With DFT (PBEsol), we obtain for the Cu-Ag-Al compound Cu₄AgAl₅ [P4/mmm] an E_f of -0.1 eV/atom. Calculations on BaHg₂P₂ (barium mercury phosphide) [P3̄m1] with r²SCAN+rVV10 (remark: doubtful: it includes the strain energy of another functional's geometry) yield an E_f of -0.5 eV/atom. With optPBE-vdW, we obtain for Pt4In3Ge [I4/mmm] an E_f of -0.3 eV/atom. With DFT (r2SCAN), we obtain for InGaAlP₃ (indium gallium aluminum phosphide) [P3m1] an E_f of -0.5 eV/atom. With DFT (r2SCAN), we obtain for Hf₂P₃ (hafnium phosphide) [Cmcm] an E_f of -0.9 eV/atom. Calculations on Pb3SnCd2S6 [P-3m1] with DFT (PBEsol) yield an E_f of -0.5 eV/atom. With RPA@r²SCAN, we obtain for the Ag-In-Sn compound AgInSn [R3m] an E_f of 0.1 eV/atom. Calculations on the Ca-Ti-Ir-Al compound CaTiIrAl [F4̄3m] with PET-OMat-S (machine-learned potential) yield an E_f of -0.4 eV/atom. With DFT (r2SCAN), we obtain for BaAu [Pnma] an E_f of -0.8 eV/atom. With DFT (r2SCAN), we obtain for PtZn2Ag2 [Cm] an E_f of -0.2 eV/atom. Calculations on the Ti-Nb-Co-Ni compound TiNb₅Co₄Ni₂ [Imm2] with PET-OMat-S (machine-learned potential) yield an E_f of -0.2 eV/atom. With DFT (r2SCAN), we obtain for CrMo2Mn6Si3 [C2/m] an E_f of -0.1 eV/atom. Calculations on Cr3Sn [Pm-3n] with DFT-LDA yield an E_f of 0.2 eV/atom. Calculations on CeIr₃B (cerium iridium boride) [Pm3̄m] with DFT-LDA yield an E_f of -0.5 eV/atom. Calculations on the Mg-Ag-In compound Mg₅AgIn [P4/mmm] with MACE-MPA-0 (machine-learned potential) yield an E_f of -0.1 eV/atom. With SOGGA, we obtain for the Ti-In compound Ti₅In₃ [P6₃/mcm] an E_f of -0.1 eV/atom.